DFT results

According to N12, HfTa2Mo in P4/mmm, no. 123 has a B0 of 182 GPa. According to SOGGA, Al4PAs2Sb in R3m, no. 160 has a B0 of 70 GPa. At the CHGNet 0.3.0+D3(BJ) (machine-learned potential) level, SrHfNb2O8 in C2/m (remark: doubtful: it relaxed to a cell whose proportions differ from the given one's by over 8%) shows a B0 of 39 GPa. At the PET-MAD-S 1.6 (machine-learned potential) level, Ca2CuN2 in I4/mmm, no. 139 shows a B0 of 90 GPa. At the PBEsol level, W2NbSb in P42/mmc, no. 131 shows a B0 of 237 GPa. According to PBEsol, AlB5P5As in Pm, no. 6 has a B0 of 137 GPa. At the PBEsol level, Mg4Hg2Se2TeS3 in C2 shows a B0 of 50 GPa. According to PBEsol, Mg2Bi3As in C2, no. 5 has a B0 of 24 GPa. According to PET-MAD-S 1.6 (machine-learned potential), Ba2Au3Si in Pmm2, no. 25 has a B0 of 54 GPa. According to PBEsol, Cu2ZnSnSe3Te in Cm has a B0 of 63 GPa. At the SevenNet-l3i5 (machine-learned potential) level, W3Pt6CoCu2 in Cmmm, no. 65 shows a B0 of 238 GPa. At the PET-OMAD-S (machine-learned potential) level, cubic lead fluoride shows a B0 of 68 GPa. Experimentally, it has a bulk modulus of 61.07 GPa (fluorite, 300 K, adiabatic, from single-crystal elastic constants, ultrasonic pulse). At the PET-OMAD-S (machine-learned potential) level, ZrPtPb in F-43m, no. 216 shows a B0 of 130 GPa. At the r²SCAN level, In2AlGaS6 in P1, no. 1 shows a B0 of 32 GPa. According to PET-OMat-S (machine-learned potential), MgAgScTe3 in Cm, no. 8 has a B0 of 34 GPa. At the PBEsol level, Mg5VO6 in C2/m shows a B0 of 165 GPa. According to HSE06, Na4Be4As3P in Imm2 has a B0 of 49 GPa. At the HSE06 level, Sc2InSb in R-3m, no. 166 shows a B0 of 61 GPa. At the PBEsol level, Al3Ga2PAs4 in Imm2 shows a B0 of 74 GPa. At the PBEsol level, chromium diphosphide in P63/mmc, no. 194 shows a B0 of 152 GPa. According to PET-MAD-S 1.6 (machine-learned potential), Zr2MoPd in P4/mmm, no. 123 has a B0 of 120 GPa. According to r²SCAN, W10AgAu in C2/m, no. 12 has a B0 of 280 GPa. At the Stillinger-Weber (force field) level, CdHgZn2Se4 in Cm, no. 8 shows a B0 of 59 GPa. According to PBEsol, Ru3HgSiGe in I4/mmm, no. 139 has a B0 of 214 GPa. At the r²SCAN level, BaCaPd4Zn4 in Cmmm shows a B0 of 77 GPa. At the MACE-MPA-0 (machine-learned potential) level, CdSc2ZrO in P4/mmm, no. 123 shows a B0 of 102 GPa. At the PET-MAD-S 1.6 (machine-learned potential) level, ScB2C2 in I4/mcm, no. 140 shows a B0 of 178 GPa. At the PBEsol level, In4GaAsSb4 in R3m, no. 160 shows a B0 of 46 GPa. At the PET-OMat-S (machine-learned potential) level, W5Ru3 in Cmmm, no. 65 shows a B0 of 286 GPa. According to PBEsol, CaAl2Te4 in P4/nbm, no. 125 has a B0 of 31 GPa. According to PBEsol, NaLiCuPS4 in I-4, no. 82 has a B0 of 42 GPa. According to MACE-MPA-0 (machine-learned potential), Y3SiC in Pm-3m has a B0 of 92 GPa.